Cu (copper) was studied in DFT-LDA (remark: doubtful), where its B_0 equals 201 GPa. In experiments on it, the bulk modulus is 139 GPa (single crystal, from elastic constants).